Simulation summary

DFT (r2SCAN) gives RaWO₄ (I4₁/a, No. 88) a calculated minimum direct band gap with spin-orbit coupling of 5.29 eV. DFT (r2SCAN) gives Cs₂PtHgH₆ (P-3m1, No. 164) a calculated minimum direct band gap with spin-orbit coupling of 2.72 eV. r²SCAN+rVV10 gives Ba₂Ag₂ThSe₅ (C2/m, No. 12) a calculated minimum direct band gap with spin-orbit coupling of 1.53 eV. r²SCAN+rVV10 predicts that CaYbBr₄ (Cmmm, No. 65) has a calculated minimum direct band gap with spin-orbit coupling of 0.50 eV. DFT (r2SCAN) predicts that KPbVO₄ (Pnma, No. 62) has a calculated minimum direct band gap with spin-orbit coupling of 3.47 eV. r²SCAN+rVV10 predicts that Li₂CaCeTe₄ (P2/m, No. 10) has a calculated minimum direct band gap with spin-orbit coupling of 0.44 eV. DFT (r2SCAN) gives Rb₆PoO₆ (R-3, No. 148) a calculated minimum direct band gap with spin-orbit coupling of 1.59 eV. DFT (r2SCAN) gives Rb₂SrTa₂O₇ (I4/mmm, No. 139) a calculated minimum direct band gap with spin-orbit coupling of 3.04 eV. r²SCAN+rVV10 gives KSrSbS₄ (P2₁/m, No. 11) a calculated minimum direct band gap with spin-orbit coupling of 2.35 eV. DFT (r2SCAN) predicts that LaGa₃SnS₇ (P2₁/c, No. 14) has a calculated minimum direct band gap with spin-orbit coupling of 2.53 eV. DFT (r2SCAN) predicts that Ca3UP4 (P2/c) has a calculated minimum direct band gap with spin-orbit coupling of 0.81 eV. r²SCAN+rVV10 gives C5H15Cl2NPW (P-1) a calculated minimum direct band gap with spin-orbit coupling of 2.32 eV. r²SCAN+rVV10 gives KICl₄ (I4/mcm, No. 140) a calculated minimum direct band gap with spin-orbit coupling of 2.49 eV. r²SCAN+rVV10 gives AcSBr (P21/c) a calculated minimum direct band gap with spin-orbit coupling of 3.67 eV. DFT (r2SCAN) predicts that CsCrUO₆(OH)·H₂O (P2₁/c, No. 14) has a calculated minimum direct band gap with spin-orbit coupling of 2.18 eV. DFT (r2SCAN) gives Ba3LaZnWReO12 (R3m) a calculated minimum direct band gap with spin-orbit coupling of 2.61 eV. r²SCAN+rVV10 gives TiTeO₃F₂ (P2₁/m, No. 11) a calculated minimum direct band gap with spin-orbit coupling of 3.36 eV. DFT (r2SCAN) gives MgSc₂HfS₆ (R3, No. 146) a calculated minimum direct band gap with spin-orbit coupling of 2.15 eV. r²SCAN+rVV10 predicts that Rb2SnTeS2 (C2/m) has a calculated minimum direct band gap with spin-orbit coupling of 2.07 eV. DFT (r2SCAN) predicts that LaYO₂Te (I4mm, No. 107) has a calculated minimum direct band gap with spin-orbit coupling of 2.47 eV. r²SCAN+rVV10 gives K2Tl3InCl6 (C2/m) a calculated minimum direct band gap with spin-orbit coupling of 2.41 eV. r²SCAN+rVV10 predicts that KAgHfSe2S (P21/m) has a calculated minimum direct band gap with spin-orbit coupling of 1.25 eV. DFT (r2SCAN) gives TiSn(PO₄)₂ (P2₁/m, No. 11) a calculated minimum direct band gap with spin-orbit coupling of 2.30 eV. DFT (r2SCAN) predicts that BaHg₂F₆ (P-31m, No. 162) has a calculated minimum direct band gap with spin-orbit coupling of 2.87 eV. r²SCAN+rVV10 predicts that C₈H₆ClI (P1, No. 1) has a calculated minimum direct band gap with spin-orbit coupling of 2.89 eV. DFT (r2SCAN) gives Sc₃O₄I (Cmcm, No. 63) a calculated minimum direct band gap with spin-orbit coupling of 3.62 eV. r²SCAN+rVV10 gives Cd3AsI2Br (Pm) a calculated minimum direct band gap with spin-orbit coupling of 1.37 eV. DFT (r2SCAN) predicts that BaPtS₃ (P6₃/mmc, No. 194) has a calculated minimum direct band gap with spin-orbit coupling of 1.15 eV. r²SCAN+rVV10 gives Cs2SnBr2Cl2 (I4/mmm) a calculated minimum direct band gap with spin-orbit coupling of 1.43 eV. r²SCAN+rVV10 gives K₂TiI₂Cl₄ (I4/mmm, No. 139) a calculated minimum direct band gap with spin-orbit coupling of 1.46 eV. DFT (r2SCAN) gives CsKPoO₃ (P-3m1, No. 164) a calculated minimum direct band gap with spin-orbit coupling of 3.61 eV. r²SCAN+rVV10 gives LiTl₂AuTe₂ (Ibam, No. 72) a calculated minimum direct band gap with spin-orbit coupling of 0.68 eV.